Simulation summary

According to r²SCAN+U and HSE06, RbUO₃ (space group No. 221) has a static dielectric constant κ of 17.8.

According to r²SCAN+U and HSE06, CuInCr₄Se₈ (space group No. 216) has a static dielectric constant κ of 11.6.

According to r²SCAN+U+rVV10 and HSE06, Rb₃V₂Br₉ (space group No. 194) has a static dielectric constant κ of 6.9.

According to r²SCAN, BaCa₂Ge₃O₉ (space group No. 2) has a static dielectric constant κ of 11.1.